We ran HSE12s on the (110) surface of CaMgY2 in P4/mmm (5.3 Å film) (remark: doubtful: it includes the strain energy of another functional's geometry) and found that its E_surf is 0.8 J m-2.
When the (100) surface of La2RhAl4Ge2 in I4/mmm (4.3 Å film) is calculated with PET-OMAD-S (machine-learned potential), the E_surf is 1.2 J m-2.
When the (110) surface of RhPt₅ intermetallic in #123 (thickness t = 5.8 Å) is calculated with r²SCAN, the E_surf is 2.2 J m-2.
When the (001) surface of Au₈ZnAl₂ intermetallic in #2 (thickness t = 13.2 Å) is calculated with HSE (remark: doubtful: it includes the strain energy of another functional's geometry), the E_surf is 1.0 J m-2.
We ran r²SCAN on the (010) surface of CoNiSi2 in Pmc21 (5.8 Å film) and found that its E_surf is 3.3 J m-2.
We ran HSE12s on the (110) surface of YZrCo₂ intermetallic in #123 (thickness t = 9.0 Å) (remark: doubtful: it includes the strain energy of another functional's geometry) and found that its E_surf is 4.7 J m-2.
We ran HSE on the (112̄0) surface of HfTiV₂N₄ (hafnium titanium vanadium nitride) in #160 (thickness t = 4.5 Å) (remark: doubtful: it includes the strain energy of another functional's geometry) and found that its E_surf is 2.4 J m-2.
When the (010) surface of Hf₂NiGe₂ (hafnium nickel germanide) in #12 (thickness t = 3.9 Å) is calculated with r²SCAN, the E_surf is 2.0 J m-2.
When the (010) surface of MgLa₂ZrO₆ (magnesium lanthanum zirconium oxide) in #14 (thickness t = 8.6 Å) is calculated with MACE-MPA-0 (machine-learned potential), the E_surf is 1.0 J m-2.
We ran GGA-PBEsol on the (001) surface of Hf₂Pt₃ intermetallic in #139 (thickness t = 14.6 Å) and found that its E_surf is 2.3 J m-2.
We ran r2SCAN+rVV10 on the (110) surface of RuIr4Co3 in P4/mmm (5.6 Å film) (remark: doubtful: it includes the strain energy of another functional's geometry) and found that its E_surf is 3.2 J m-2.
When the (001) surface of Ti₈In intermetallic in #139 (thickness t = 3.9 Å) is calculated with HISS (remark: doubtful: it includes the strain energy of another functional's geometry), the E_surf is 1.8 J m-2.